{"compound": "SrZnPdF6", "space_group": "P312", "method": "r2SCAN", "valence-band effective DOS at room temperature [cm^-3]": 7.8e+20, "splitting between the top valence band and the next same-spin band [eV]": 0.00, "energy distance to the opposite-spin VBM [eV]": 0.41}
{"compound": "C₁₄H₁₀CuO₄", "space_group": "P2₁/c, #14", "method": "r2SCAN+rVV10", "valence-band effective DOS at room temperature [cm^-3]": 2e+20, "splitting between the top valence band and the next same-spin band [eV]": 0.00, "energy distance to the opposite-spin VBM [eV]": 0.10}
{"compound": "Ag2Cr3NbS8", "space_group": "C2", "method": "r2SCAN", "valence-band effective DOS at room temperature [cm^-3]": 6.3e+18, "splitting between the top valence band and the next same-spin band [eV]": 0.24, "energy distance to the opposite-spin VBM [eV]": 0.11}
{"compound": "ZnCr₂PaO₈", "space_group": "F222, #22", "method": "r2SCAN+U", "valence-band effective DOS at room temperature [cm^-3]": 7.2e+20, "splitting between the top valence band and the next same-spin band [eV]": 0.05, "energy distance to the opposite-spin VBM [eV]": 1.85}
{"compound": "K2CrO3", "space_group": "C2/c", "method": "r2SCAN+U", "valence-band effective DOS at room temperature [cm^-3]": 1.2e+21, "splitting between the top valence band and the next same-spin band [eV]": 0.16, "energy distance to the opposite-spin VBM [eV]": 1.73}
{"compound": "Gd₆ZnSi₂S₁₄", "space_group": "P3, #143", "method": "r2SCAN", "valence-band effective DOS at room temperature [cm^-3]": 1.6e+20, "splitting between the top valence band and the next same-spin band [eV]": 0.00, "energy distance to the opposite-spin VBM [eV]": 0.01}
{"compound": "Ba₅Mn₃O₁₂F", "space_group": "P6₃/m, #176", "method": "r2SCAN+U", "valence-band effective DOS at room temperature [cm^-3]": 3.9e+20, "splitting between the top valence band and the next same-spin band [eV]": 0.00, "energy distance to the opposite-spin VBM [eV]": 0.03}
{"compound": "vanadium(III) fluoride (VF₃)", "space_group": "P2₁/c, #14", "method": "r2SCAN+U", "valence-band effective DOS at room temperature [cm^-3]": 4.3e+20, "splitting between the top valence band and the next same-spin band [eV]": 0.00}
{"compound": "Cs₂Pr₂PaS₆", "space_group": "C2/m, #12", "method": "r2SCAN+rVV10", "valence-band effective DOS at room temperature [cm^-3]": 6e+20, "splitting between the top valence band and the next same-spin band [eV]": 2.21, "energy distance to the opposite-spin VBM [eV]": 2.28}
{"compound": "SrNi(CN)₄·5H₂O", "space_group": "C2/m, #12", "method": "r2SCAN+rVV10", "valence-band effective DOS at room temperature [cm^-3]": 5.2e+20, "energy separation ΔE to the next valence band [eV]": 0.70}
{"compound": "PdPtF₆", "space_group": "R3̄, #148", "method": "r2SCAN", "valence-band effective DOS at room temperature [cm^-3]": 2.2e+20, "splitting between the top valence band and the next same-spin band [eV]": 0.00, "energy distance to the opposite-spin VBM [eV]": 0.22}
{"compound": "Tl2AgGdI6", "space_group": "P-3", "method": "r2SCAN+rVV10", "valence-band effective DOS at room temperature [cm^-3]": 1e+20, "splitting between the top valence band and the next same-spin band [eV]": 0.13, "energy distance to the opposite-spin VBM [eV]": 0.03}